Simulation summary

AuAg<sub>3</sub>Ca<sub>2</sub>Ge<sub>2</sub>S<sub>4</sub>Se<sub>4</sub> (P2, monoclinic); r²SCAN; orientationally averaged effective hole mass (harmonic average): 0.529 m₀
MoSSe (R3m), sheet, 4 layers; DFT-LDA; orientationally averaged effective hole mass (harmonic average): 0.997 m₀
Ba<sub>3</sub>NF<sub>3</sub> (P2<sub>1</sub>/m, monoclinic); r²SCAN; orientationally averaged effective hole mass (harmonic average): 3.060 m₀
CuAsO<sub>2</sub> (C2, monoclinic); r²SCAN (remark: doubtful: two programs disagree under PBEsol); orientationally averaged effective hole mass (harmonic average): 1.046 m₀
barium copper arsenide BaCuAs (I4<sub>1</sub>md, tetragonal); r²SCAN+D3(BJ)+SOC (remark: doubtful: the gap is so narrow that the bands may be inverted); orientationally averaged effective hole mass (harmonic average): 0.367 m₀
yttrium scandium indium nitride YScIn<sub>2</sub>N<sub>4</sub> (P2<sub>1</sub>/m, monoclinic); GGA-PBEsol (remark: doubtful); orientationally averaged effective hole mass (harmonic average): 0.515 m₀
tin platinum sulfide Sn<sub>3</sub>PtS<sub>8</sub> (R-3m, rhombohedral); DFT-LDA; orientationally averaged effective hole mass (harmonic average): 1.596 m₀
magnesium zinc mercury telluride MgZn<sub>2</sub>HgTe<sub>4</sub> (I-4, tetragonal); HSE; orientationally averaged effective hole mass (harmonic average): 0.241 m₀